When the band of the Mo-O stretch of O bonded to Mo and Si (mixed with the Si-O stretch of O bonded to Mo and Si; one mode per cell) at the reacting site before the step O-MoCl4* + H2O + H2O → O-MoCl3(OH)* + HCl + H2O (earlier: MoCl5 binds at O-H and loses Cl as HCl) on α-cristobalite SiO2(101) slab bearing 4.9 single silanols (≡Si-OH) per square nanometer of surface (1.6 nm² cell) is calculated with DFT-PBEsol (remark: such values missed their lab check in r2SCAN+rVV10), the harmonic wavenumber is 949 cm-1.

When the band of the symmetric C-H stretch of CH3 bonded to N (the lower in wavenumber of 2 such; 2 modes per cell) at the reacting site after the step Ge-H* + Hf(NEtMe)4 → Ge-Hf(NEtMe)3* + HNEtMe on Ge(100)-(2×1) with the dangling bond of each dimer atom saturated by H (1.3 nm² cell) is calculated with r2SCAN+rVV10 (remark: the product may have lower forms), the harmonic wavenumber (intensity-weighted mean) is 2907 cm-1, the anharmonic wavenumber (Morse estimate) is 2774 cm-1 and the harmonic wavenumber with D in place of H is 2087 cm-1.

We ran r2SCAN+rVV10 on the band of the antisymmetric C-H stretch of CH3 bonded to N (the lower in wavenumber of 2 such; 5 modes per cell) at the reacting site after the step Si-H* + HfCp(NMe2)3 → Si-Hf(C5H5)(NMe2)2* + HNMe2 on Si(100)-(2×1), with one H on each dimer atom (1.2 nm² cell) (remark: the product may have lower forms) and found that its harmonic wavenumber (intensity-weighted mean) is 2989 cm-1, its anharmonic wavenumber (Morse estimate) is 2855 cm-1 and its harmonic wavenumber with D in place of H is 2212 cm-1.

When a hydrogen–silicon defect pair (H_i–Si_In) in bixbyite indium oxide (Ia-3) (charge +2, C1 symmetry, local vibrational mode: the 3rd highest of 7, a bend or wag of H across its bond to O) is calculated with DFT-r2SCAN, the harmonic wavenumber is 938 cm-1, the harmonic wavenumber (D in place of the defect's H) is 687 cm-1 and the harmonic wavenumber (¹⁸O in place of ¹⁶O at an O 0.98 Å from the defect's H) is 936 cm-1.

We ran PBEsol at r2SCAN's lattice on a carbon–titanium defect pair (C_i–Ti_Si) in 4H-silicon carbide (4H polytype, charge 0, Cs symmetry, local vibrational mode: the 2nd highest of 3, an asymmetric Si-C-Ti stretch) (remark: may lie within the host's longitudinal optical band) and found that its harmonic wavenumber is 965 cm-1.

When the band of the bend of OH bonded to two Al and Hf (the higher in wavenumber of 2 such; 2 modes per cell) at the reacting site before the step O-HfCl3* + H2O → O-HfCl2(OH)* + HCl (earlier: HfCl4 binds at O-H and loses Cl as HCl) on hydroxylated α-Al2O3(0001) surface with 15.3 bridging OH groups per nm² (1.4 nm² cell) is calculated with DFT-PBEsol (remark: such values missed their lab check in r2SCAN+rVV10), the harmonic wavenumber (intensity-weighted mean) is 1081 cm-1.

When the band of the bend of OH bonded to two Hf (the 3rd highest in wavenumber of 4 such; one mode per cell) at the reacting site after the step O-H* + WF6 → O-WF5* + HF on hydroxylated (-111)-oriented monoclinic HfO2 surface with 2.3 × 10¹⁴ terminal and 2.3 × 10¹⁴ bridging OH per cm² (1.3 nm² cell) is calculated with r2SCAN+rVV10 (remark: such values missed their lab check in r2SCAN+rVV10; the product may have lower forms; less sure, as it couples to atoms that were held), the harmonic wavenumber is 725 cm-1 and the harmonic wavenumber with D in place of H is 539 cm-1.

We ran r2SCAN+rVV10 on the band of the torsion of NH2 bonded to N (mixed with the skeletal bend at Mo bonded to four F and two N; one mode per cell) at the reacting site after the step N-MoF5* + N2H4 → N-MoF4(NHNH2)* + HF (earlier: MoF6 binds at N-H and loses F as HF; one surface proton had also moved) on NH2/NH-terminated β-Si3N4(0001) (6.0 NH2 nm⁻², 6.0 NH nm⁻²) (1.5 nm² cell) (remark: such values missed their lab check in r2SCAN+rVV10; the product may have lower forms; less sure, as it couples to atoms that were held) and found that its harmonic wavenumber is 310 cm-1.

When the nitrogen interstitial (N_i) in IGZO (P2/m) (Ga and Zn ordered in rows, charge +2, C1 symmetry, local vibrational mode: the highest of 3 found about its light atoms) is calculated with RPBE at r2SCAN's lattice (remark: its lab check passed, but had no case like this; further local modes may be missing), the harmonic wavenumber is 1142 cm-1.

We ran ωB97X-D3(BJ) on gaseous AlO(OH)⁻ (doublet, anion of: hydroxooxoaluminium) and found that its harmonic wavenumber (mode 1 of 6 in ascending order) is 225 cm-1, its harmonic wavenumber (mode 2 of 6 in ascending order) is 356 cm-1, its harmonic wavenumber (mode 3 of 6 in ascending order) is 663 cm-1, its harmonic wavenumber (mode 4 of 6 in ascending order) is 725 cm-1, its harmonic wavenumber (mode 5 of 6 in ascending order) is 984 cm-1 and its harmonic wavenumber (mode 6 of 6 in ascending order) is 3860 cm-1.

We ran HSE06 at r2SCAN's lattice on Al on Ti's site next to interstitial H in anatase TiO2 (I41/amd) (charge 0, C1 symmetry, local vibrational mode: the highest of 2, mainly a stretch of O-H) and found that its harmonic wavenumber is 3643 cm-1.

When gaseous ReS2 (name: rhenium disulfide) is calculated with ωB97X-D3(BJ), the harmonic wavenumber (mode 1 of 3 in ascending order) is 126 cm-1, the harmonic wavenumber (mode 2 of 3 in ascending order) is 576 cm-1 and the harmonic wavenumber (mode 3 of 3 in ascending order) is 580 cm-1.